{"compound": "lanthanum dititanate (La₂Ti₂O₇)", "space_group": "P2₁", "method": "r²SCAN+D3(BJ)", "formation energy [eV per atom]": -3.68}
{"compound": "MnNi6Ga", "space_group": "P4/mmm", "method": "SevenNet-0 (machine-learned potential)", "formation energy [eV per atom]": -0.16}
{"compound": "Rb3TaSe3Te", "space_group": "Cmc21", "method": "HSE", "formation energy [eV per atom]": -1.17}
{"compound": "RuZr₄N₄", "space_group": "I4/m", "method": "GGA-PBEsol", "formation energy [eV per atom]": -1.49}
{"compound": "Mo₂Ti₄NbTa", "space_group": "P4̄m2", "method": "r²SCAN", "formation energy [eV per atom]": -0.02}
{"compound": "InCu₆Ni", "space_group": "P6̄m2", "method": "r²SCAN", "formation energy [eV per atom]": 0.05}
{"compound": "InSc₂S", "space_group": "R3m", "method": "r²SCAN+rVV10", "remark": "doubtful: it includes the strain energy of another functional's geometry", "formation energy [eV per atom]": -1.34}
{"compound": "ordered BiSe₀.₂S₀.₈", "space_group": "Immm", "method": "GGA-PBEsol", "formation energy [eV per atom]": -0.18}
{"compound": "Gd2S3-type yttrium oxide", "method": "r²SCAN", "formation energy [eV per atom]": -3.84, "measured": "Y2O3 (cubic, Ia-3): formation enthalpy = -455.4 kcal/mol (298 K)"}
{"compound": "Na3Mg4Y", "space_group": "P4/mmm", "method": "r²SCAN", "formation energy [eV per atom]": 0.09}
{"compound": "AuHf₃N", "space_group": "Pm3̄m", "method": "GGA-PBEsol", "formation energy [eV per atom]": -1.06}
{"compound": "WSrF₆", "space_group": "Fm3̄m", "system": "initial symmetry I4/m", "method": "PET-MAD-S 1.6 (machine-learned potential)", "formation energy [eV per atom]": -3.12}
{"compound": "In₇P₅Sb₂", "space_group": "R3m", "method": "r²SCAN", "formation energy [eV per atom]": -0.28}
{"compound": "Pb₂Sr₂NaB₃N₆", "space_group": "Fmmm", "method": "r²SCAN", "formation energy [eV per atom]": -0.72}
{"compound": "Ti5W", "space_group": "P6/mmm", "method": "r²SCAN", "formation energy [eV per atom]": 0.05}
{"compound": "ZnBe₃Te₃S", "space_group": "Imm2", "system": "42% unlike-species pairs, Cm ordering", "method": "r²SCAN", "formation energy [eV per atom]": -0.57}
{"compound": "In₂ZnS₂TeSe", "space_group": "P1", "method": "SevenNet-l3i5 (machine-learned potential)", "formation energy [eV per atom]": -0.56}
{"compound": "Pb₃RhBa", "space_group": "I4mm", "method": "HSE", "formation energy [eV per atom]": -0.50}
{"compound": "TaHf₅", "space_group": "P6̄2m", "method": "r²SCAN-L", "formation energy [eV per atom]": 0.08}
{"compound": "Al₂CuCo", "space_group": "I4/mmm", "method": "DFT-LDA", "remark": "doubtful: it includes the strain energy of another functional's geometry", "formation energy [eV per atom]": -0.44}
{"compound": "InNi₂Y", "space_group": "P6₃/mmc", "method": "BEEF-vdW", "formation energy [eV per atom]": -0.40}
{"compound": "dizirconium silicide (Zr₂Si)", "space_group": "P6̄2m", "method": "PET-MAD-S 1.6 (machine-learned potential)", "formation energy [eV per atom]": -0.77, "measured": "Zr2Si (CuAl2 type, I4/mcm): formation enthalpy = -50 kcal/mol (298 K)"}
{"compound": "Sn₃ZnO₄", "space_group": "P4mm", "method": "r²SCAN+rVV10", "formation energy [eV per atom]": -1.38}
{"compound": "Al₄CuCo₂Rh", "space_group": "R3̄m", "method": "GGA-PBEsol", "formation energy [eV per atom]": -0.61}